First-principles data

carbon bisulfide (Cmce, #64) (-1.6% biaxial strain in the (001) plane) was studied in r²SCAN+D3(BJ), where its computed min. direct gap equals 3.285 eV.

C<sub>7</sub>H<sub>5</sub>NS<sub>5</sub> (P-1, #2) was studied in M06-SX (remark: doubtful: the cells may differ in a second way, such as a distortion that only some of them made, so their differences needn't come from the stated change), where its computed min. direct gap equals 2.227 eV.

ordered AlP<sub>0.75</sub>Sb<sub>0.25</sub> (P-4m2, #115) (on the lattice of Al4As3Sb) was studied in HSE06 hybrid DFT, where its computed min. direct gap equals 1.626 eV.

Within HSE06 hybrid DFT, tetragonal Cs2NaLaF6 (I4/m) is found to have a computed min. direct gap of 9.055 eV.

LiAgGaBO<sub>4</sub> (I-4, #82) was studied in HSE06 hybrid DFT, where its computed min. direct gap equals 4.125 eV.

Within GW (G0W0@HSE06), HfSn<sub>2</sub>PtS<sub>8</sub> (hafnium tin platinum sulfide) (P3m1, #156) is found to have a computed min. direct gap of 2.408 eV and a median optical excitation energy of 5.681 eV.

BaSb<sub>3</sub> (barium antimonide) (P2<sub>1</sub>/c, #14) was studied in rMS-RPBEl, where its computed min. direct gap equals 0.794 eV.

SiNH<sub>6</sub>F (R3m, #160) (at 0.5 GPa) was studied in HSE06+D3, where its computed min. direct gap equals 6.611 eV and its median optical excitation energy equals 12.06 eV.